Simulation summary

We ran r2SCAN on triclinic Co₂Ni₁₃ intermetallic (space group P1̄, No. 2) and found that its shear elastic modulus is 108 GPa and its Young modulus is 279 GPa.

We ran r2SCAN+rVV10 on hexagonal francium telluride Fr₂Te (space group P6₃/mmc, No. 194) and found that its ΔE_f is -1.17 eV/atom.

We ran G0W0@HSE06 on Y2FeMoO6 (space group P21/c) (start: HSE06) and found that its E_g (G0W0/HSE06) is 1.94 eV, its smallest same-spin direct gap from G0W0 on top of HSE06 is 1.94 eV, its CBM exchange splitting (G0W0, HSE06 starting point) is 0.96 eV and its splitting between majority- and minority-spin valence band edges in HSE06-based G0W0 is 2.16 eV.

When hexagonal niobium nitride Nb₃N (space group P6₃22, No. 182) is calculated with r2SCAN, the ΔE_f is -0.73 eV/atom.

When orthorhombic B₂SO₆ (space group Ibam, No. 72) is calculated with HSE06, the V/N is 9.7 A^3/atom.

When La4SbO4I (space group Cmmm) is calculated with r2SCAN+D4, the ΔE_f is -3.17 eV/atom.

We ran r2SCAN on orthorhombic YNi₂Au₃ intermetallic (space group Pca2₁, No. 29) and found that its V/N is 16.5 A^3/atom.

When V2NiPtSi2 (space group Pmn21) (double counting: fixed, bands: pbesol, kelvin: 600) is calculated with PBEsol+DMFT at 600 K with a fixed double counting, paramagnetic, the DMFT spectral gap in the paramagnetic state is 0.0 eV, the effective mass enhancement from dynamical mean-field theory is 1.87, the electronic specific heat coefficient γ per formula unit from dynamical mean-field theory is 26.7 mJ/(mol K²), the largest persistent on-site moment along one axis in the paramagnetic DMFT solution is 0.92 μ_B and the largest DMFT instantaneous on-site magnetic moment (z component) is 2.13 μ_B.

When Ta3O4N (space group P-1) is calculated with r2SCAN, the density is 10.67 g/cm3, the energy relative to the most stable decomposition products is 101 meV per atom, the cohesive energy per atom is 7.42 eV/atom and the DOS at the Fermi level is 0.17 per eV per atom.

When triclinic barium tin molybdenum nitride Ba₂SnMo₂N₄ (space group P1̄, No. 2) is calculated with r2SCAN (remark: the magnetic order is undecided), the maximum local magnetic moment is 0.19 μ_B, the net magnetization is 0.03 T, the absolute spin polarisation at the Fermi level is 32 % and the energy of the lowest non-ferromagnetic order relative to the ferromagnetic state is 1 meV per magnetic atom.

When monoclinic Hg₃O₂BF₄I₂ (space group P2₁/c, No. 14) is calculated with r2SCAN+rVV10, the shear elastic modulus is 6 GPa and the Young modulus is 17 GPa.

We ran r2SCAN on a (011̄2)-oriented surface of trigonal Nb₂Fe intermetallic (space group P3̄m1, No. 164) and found that its work function is 4.39 eV.

We ran r2SCAN+rVV10 on tetragonal copper manganese selenide Cu₅MnSe₅ (space group I4̄m2, No. 119) and found that its ΔE_f is -0.27 eV/atom.

We ran r2SCAN with independent particles and HSE06's gap, where absorption reaches 1 per μm on MgSiF6 (space group R-3) (gap: HSE06, wavelength: 157, thickness: 500) (remark: 0.55 eV above the gap) and found that its photon energy at α = 1 × 10⁴ cm⁻¹ is 10.96 eV.

When a (013)-oriented surface of monoclinic MoCo intermetallic (space group P2₁/m, No. 11) is calculated with PBEsol, the surface energy σ is 2.97 J/m^2.

We ran r2SCAN on SrMgFe2 (space group I4/mmm) and found that its ΔE_f is 0.19 eV/atom.

We ran r2SCAN on monoclinic palladium scandium oxide PdSc₂O₄ (space group P2₁/c, No. 14) and found that its density is 5.26 g/cm3, its energy relative to the most stable decomposition products is 60 meV per atom and its cohesive energy per atom is 6.22 eV/atom.

We ran r2SCAN on cubic Mn₂TiAl intermetallic (space group Fm3̄m, No. 225) and found that its V/N is 13.4 A^3/atom.

When monoclinic palladium telluride Pd₅Te₄ (space group C2/m, No. 12) is calculated with the learned potential PET-MAD, at its own relaxed structure and not DFT's, the equilibrium volume predicted by a machine-learned interatomic potential is 21.92 A^3/atom, the MLFF-predicted E_form after MLFF relaxation is -0.277 eV/atom and the MLIP energy above competing phases (MLIP-relaxed structures) is 122 meV per atom.

When triclinic CsK₄GeO₃N₂H₃ (space group P1, No. 1) (gap: HSE06, wavelength: 589, thickness: 500) is calculated with an independent-particle absorption spectrum (r2SCAN, shifted to HSE06's gap), the calculated blueshift of the optical absorption onset from the electronic band gap is 0.52 eV, the 589 nm refractive index is 1.72 and the birefringence Δn at 589 nm is 0.028.

We ran r2SCAN on triclinic strontium tungsten germanide SrW₅Ge₃ (space group P1̄, No. 2) and found that its V/N is 19.4 A^3/atom.

We ran r2SCAN on the (11-2) surface of Cd4TlBiAs4 (space group P2/m) (remark: perhaps lowered by a distortion) and found that its surface energy σ is 0.35 J/m^2.

We ran r2SCAN on a (112̄0)-oriented surface of rhombohedral ruthenium boride Ru₃B (space group R3̄c, No. 167) and found that its surface energy σ is 2.07 J/m^2.

When orthorhombic hafnium boride Hf₃B (space group Pmn2₁, No. 31) is calculated with r2SCAN, the V/N is 17.6 A^3/atom.